DFT results

LAK run on EuGe2-type calcium disilicide (P3̄m1, #164), r2SCAN structure finished: ballistic conductance per area (across the (0001) plane) = 0.125 ×10¹⁵ S/m², ballistic conductance per area (across the (10-10) plane) = 0.179 ×10¹⁵ S/m², ballistic conductance per area (across the (11-20) plane) = 0.177 ×10¹⁵ S/m², ballistic conductance per area (across the (10-11) plane) = 0.166 ×10¹⁵ S/m²
B2GP-PLYP-D3(BJ)//ωB97X-D3(BJ) run on the gas-phase ion-pair formation e⁻ + SnMe3(NEt2) → SnMe2(NEt2)⁺ + CH3⁻ + e⁻ (remark: not checked against measurements) finished: thermochemical threshold energy at 0 K = 8.64 eV